hybrid DFT (HSE06) predicts that TiGeO4 in P-421m has a theoretical bandgap energy of 3.18 eV.

HSE06@PBE predicts that W3MoO12 in Cm (-1.2% uniaxial strain along [100]) has a theoretical bandgap energy of 2.69 eV.

PBE0+D3(BJ) predicts that Cd6S2Se3Te in P3m1 has a theoretical smallest direct gap of 1.476 eV.

PET-MAD-S 1.6 (machine-learned potential) predicts that Y4GaN5 in R-3m has an enthalpy of formation of -1.59 eV/atom.

HSE03 predicts that VF2 in P42/mnm (+1% biaxial strain in the (001) plane, other dimensions held) has a highest spin magnetic moment among all atomic sites of 2.732 Bohr magnetons.

DFT (PBEsol) gives AsB3O6 in C2 a V/N of 10.9 A^3/atom.

EAM (force field) gives CuZr in Cm (-1% biaxial strain in the (001) plane) (remark: doubtful: it relaxed to a cell whose proportions differ from the given one's by over 8%) a strain energy of 3.004 meV/atom and a ⟨σ∥⟩ (tension positive) of -2.587 GPa.

DFT (PBEsol) predicts that PaIr3 in Pm-3m (+2.4% biaxial strain in the (001) plane, other dimensions held) (remark: without LO-TO splitting) has an ω_max(Γ) of 154 cm^-1.